Calculated properties

Task: estimate the r2SCAN ΔSCF on r2SCAN+rVV10 geometries result for a P atom (bonded to 3 H, and to Ir of the surface) of intact adsorbed PH3 on bare Ir(111) (coverage 0.98 per nm²) (remark: its lab check passed, but had no case like this; at best metastable, as a reacted form is lower).
Answer: P 2p3/2 binding energy (referenced to the Fermi level, calibrated to one measured line) 130.85 eV

Task: estimate the r2SCAN ΔSCF on r2SCAN+rVV10 geometries result for a P atom (in PH2; bonded to 2 H, and to Si of the surface) of reacted PH3 (split into PH2 (on Si) and H (on N)) on bare β-Si₃N₄ (0001) surface (adsorption density 0.67 nm⁻²) (remark: its lab check passed, but had no case like this; the surface is metastable, as it has a lower form; other products may be lower).
Answer: phosphorus 2p3/2 ionisation energy referred to the adsorbate-free surface's vacuum level after calibration against a single measured line 134.94 eV

Task: estimate the PBEsol ΔSCF on r2SCAN+rVV10 geometries result for a P atom (in C4H10O3P; bonded to 3 O and C) of reacted BuPO3H2 (split into C4H10O3P (on Zr) and H (on O)) on OH-terminated m-ZrO₂(1̄11) (4.5 bridging OH nm⁻²) (adsorption density 0.75 nm⁻²) (remark: its lab check passed, but had no case like this; other products may be lower).
Answer: phosphorus 2p3/2 ionisation energy referred to the adsorbate-free surface's vacuum level after calibration against a single measured line 137.56 eV

Q: What does HSE06 ΔSCF on r2SCAN+rVV10 geometries give for a P atom (in a molecule with no bond to the surface; bonded to 3 O and C) of intact adsorbed BuPO3H2 on amorphous SiO₂ bearing 4.1 silicon-bound CH₃ groups per square nanometer (adsorption density 0.69 nm⁻²) (remark: its lab check passed, but had no case like this; one small patch, and a learned potential made the glass)?
A: The phosphorus 2p3/2 ionisation energy referred to the adsorbate-free surface's vacuum level after calibration against a single measured line is 138.07 eV.

Task: estimate the HSE06 ΔSCF result for an added P atom (bonded to 3 Si at 2.29 to 2.35 Å; 0.5 Å into the Si from the interface) at a Si dangling bond (backed by three Si) with P in place of the Si (charge 0; 0.5 Å into the Si from the interface) in a stack of (001)Si/HfO₂ structure (remark: atoms' shifts narrowly missed their lab check; one small model of the interface).
Answer: binding energy of the phosphorus 2p3/2 core level with respect to the top of the silicon valence band, calibrated on one measured line 128.33 eV

Q: What does r2SCAN ΔSCF on r2SCAN+rVV10 geometries give for a surface P atom (bonded to H, P and 2 In; 0.4 Å below the surface's top heavy atom; one of 4 alike) of InP(100)-(2×2), ending in P dimers with one H each (remark: its lab check passed, but had no case like this)?
A: The P 2p3/2 core ionization energy (vacuum-level reference, calibrated using one measured peak) is 134.31 eV, the EB(P 2p3/2) − EB(substrate P 2p3/2) is 1.15 eV, the initial-state contribution to the P 2p3/2 core-level shift relative to the substrate peak is 0.68 eV and the final-state contribution to the P 2p3/2 core-level shift relative to the substrate peak is 0.47 eV.

Q: What does HSE06 ΔSCF on r2SCAN+rVV10 geometries give for a P atom (in Cl2P; bonded to 2 Cl, and to O of the surface) of reacted PCl3 (split into Cl2P (on O) and HCl (with H from the slab, with no bond to the surface)) on non-crystalline Al₂O₃ carrying 7.2 OH per nm² of surface (adsorption density 0.90 nm⁻²) (remark: its lab check passed, but had no case like this; one small patch, and a learned potential made the glass; the surface is metastable, as it has a lower form; other products may be lower)?
A: The phosphorus 2p3/2 ionisation energy referred to the adsorbate-free surface's vacuum level after calibration against a single measured line is 138.21 eV.

Q: What does r2SCAN ΔSCF on r2SCAN+rVV10 geometries give for a P atom (bonded to 3 Rh of the surface) of reacted PCl3 (split into P (on Rh) and 3 × Cl (on Rh)) on bare Rh(111) surface (adsorption density 1.01 nm⁻²) (remark: its lab check passed, but had no case like this; other products may be lower)?
A: The P 2p3/2 binding energy (referenced to the Fermi level, calibrated to one measured line) is 128.50 eV.